PBEsol gives Bi_3 cluster on the clean α-Al2O3(0001) surface (most stable configuration found, no reaction with the surface) (remark: the same calculation in r2SCAN+rVV10 missed its lab check; the flat form isn't level) a binding energy per atom relative to isolated adatoms (positive = bound) of 1.39 eV, a reaction energy for cluster(N) → cluster(N−1) + isolated adatom, all adsorbed of 1.97 eV and a binding energy per atom relative to free atoms (positive = bound) of 2.39 eV.